## the aqueous cleavage of the In-O bond of InCl2(H2O)-OIn(OH)2(H2O) (a cluster model of In2O3) by H2O2 (keeping its O-O bond), 3 further explicit waters, etchant at 1 mol/L, a path on which the metal first binds the new group
ωB97M-V/SMD//B3LYP-D4 results
remark: this method missed its lab check; the metal has fewer neighbors than in many solids, so may react far more easily than its film; the metal may hold too few waters; ωB97M-V's barriers on metals are below measured ones; forms with a further bridge, which can be much lower, were left out
gas-phase electronic contribution to the activation free energy at 25 °C: 22.1 kJ mol⁻¹
implicit solvation contribution to the free energy barrier at 25 °C: 19.3 kJ mol⁻¹
contribution of the zero-point energy change to the free energy of activation at 25 °C: -5.1 kJ mol⁻¹
thermal enthalpy term in the activation free energy at 25 °C: -2.4 kJ mol⁻¹
entropic contribution (−TΔS‡) to the Gibbs free energy of activation at 25 °C: 3.8 kJ mol⁻¹

## oxidation of the Ge–Si linkage in the SiGe model compound Ge(OH)3–SiH3 with AcOOH in H2O, extra explicit H2O: 3, etchant: 1 mol/L, reaction type: multistep oxidation
ωB97M-V/SMD//B3LYP-D4 results
remark: this method missed its lab check; ωB97M-V's barriers for Ge and SiGe are far above those from measured etch rates
gas-phase electronic contribution to the activation free energy at 25 °C: 19.6 kJ mol⁻¹
implicit solvation contribution to the free energy barrier at 25 °C: -6.8 kJ mol⁻¹
contribution of the zero-point energy change to the free energy of activation at 25 °C: -1.7 kJ mol⁻¹
thermal enthalpy term in the activation free energy at 25 °C: -2.7 kJ mol⁻¹

## rupture of the B–O bond of B(OH)2-OSi(OH)3 (a molecular model of borosilicate glass) by the OH⁻ anion in water, 2 additional explicit H₂O, etchant at 1 mol L⁻¹, associative reaction path
ωB97M-V/SMD//B3LYP-D4 results
remark: this method missed its lab check
gas-phase electronic contribution to the activation free energy at 25 °C: 66.6 kJ mol⁻¹
implicit solvation contribution to the free energy barrier at 25 °C: -17.2 kJ mol⁻¹
contribution of the zero-point energy change to the free energy of activation at 25 °C: -1.6 kJ mol⁻¹
thermal enthalpy term in the activation free energy at 25 °C: -1.0 kJ mol⁻¹
entropic contribution (−TΔS‡) to the Gibbs free energy of activation at 25 °C: 2.0 kJ mol⁻¹

## Mo-O bond breaking by H2O2(aq), without O-O scission, in MoO3 modeled as a MoO2(OH)-OMoO2OH cluster, with 3 extra explicit water molecules and 1 M etchant, route where the new group first attaches to the metal
ωB97M-V/SMD//B3LYP-D4 results
remark: this method missed its lab check; the metal has fewer neighbors than in many solids, so may react far more easily than its film; the metal may hold too few waters; ωB97M-V's barriers on metals are below measured ones; forms with a further bridge, which can be much lower, were left out
gas-phase electronic contribution to the activation free energy at 25 °C: 54.7 kJ mol⁻¹
implicit solvation contribution to the free energy barrier at 25 °C: 4.6 kJ mol⁻¹
contribution of the zero-point energy change to the free energy of activation at 25 °C: -6.4 kJ mol⁻¹
thermal enthalpy term in the activation free energy at 25 °C: 3.0 kJ mol⁻¹
entropic contribution (−TΔS‡) to the Gibbs free energy of activation at 25 °C: -7.8 kJ mol⁻¹